When the gas-phase protolysis Cu(P(CH3)3)Cp + CH3OH → Cu(P(CH3)3)(CH3O) + CpH is calculated with ωB97X-D3(BJ), the internuclear separation of the reacting Cu–C bond in the first reactant is 2.22 angstrom, the Mayer bond order in reactant 1 of the Cu–C bond involved in the reaction is 1.34, the Hirshfeld stockholder charge of the first reactant's copper atom is 0.28 e, the r(H-O) for the reacting bond of reactant 2 is 0.96 angstrom and the Mayer bond order in reactant 2 of the H–O bond involved in the reaction is 0.98.